## L12 Fe3Pt, Hf_Fe, sublattice concentration 1/24
HSE06 results
remark: doubtful: the cells may differ in a second way, such as a distortion that only some of them made, so their differences needn't come from the stated change
density of states within about 0.4 eV of the Fermi level: 0.354 states/eV per atom
spin polarisation near the Fermi level: -45.14 %
net spin moment of the cell: 72.8 μB
largest spin moment on one atom: 3.476 μB

## TiTaCo2 (P4/mmm, #123)
r²SCAN results
density of states within about 0.4 eV of the Fermi level: 0.725 states/eV per atom